| Crystal | Symmetry | System | Theory | Result |
|---|---|---|---|---|
| Sc3BiSb2 | Cmcm | - | r²SCAN | formation energy from the elements -1.03 eV/atom |
| V<sub>3</sub>TiO | P4/mmm | (101) slab | PBEsol | electron work function 3.82 eV |
| NaC<sub>4</sub> | Pmma | - | r2SCAN+rVV10 | atomic volume 10.4 Å^3/atom |
| IrInSr<sub>2</sub>O<sub>6</sub> | C2/m | - | HSE06 | calculated min. direct gap 1.42 eV |
| Pb<sub>2</sub>Se<sub>5</sub> | C2 | - | DD-r2SCANH with spin-orbit coupling | calculated band gap 1.15 eV |
| Hf<sub>4</sub>C<sub>3</sub>Cl<sub>2</sub> | P-3m1 | - | r²SCAN | total magnetic moment per atom 0.00 μB/atom |
| Ag<sub>2</sub>Ge<sub>2</sub>Sb<sub>2</sub>Se<sub>5</sub>S | Pc | (010) slab | r²SCAN | ionization potential 5.41 eV |
| SrCdO2 | R-3m, No. 166 | temperature: 600, bands: hse06, carriers: holes, doping: 21 | r2SCAN's bands fitted to HSE06's (with spin-orbit coupling) | HSE06+SOC band gap of the bands used 3.16 eV |